Simulation summary

Crystal  Functional  Remark  Activation barrier relative to the adsorbed reactant [eV]  Transition-state energy referenced to the vapour-phase reactant [eV]
AlH$_{3}$* → AlH$_{2}$* + H* on Mo(110)  r2SCAN+rVV10//rev-vdW-DF2  the same calculation in rev-vdW-DF2 missed its lab check  0.29  -3.24